DFT results

We ran GGA-PBEsol on indium phosphide (InP) [No. 216] (constant hydrostatic P = −2 GPa, tension ∥ [111], other σ_ij relaxed, σ and ε referenced to the state under P alone) and found that its true stress in tension at 1% strain is 1.00 GPa, its true stress in tension at 2.5% strain is 2.49 GPa, its true stress in tension at 5% strain is 4.80 GPa, its true stress in tension at 7.5% strain is 6.86 GPa, its true stress in tension at 10% strain is 8.53 GPa and its true stress in tension at 12.5% strain is 9.67 GPa.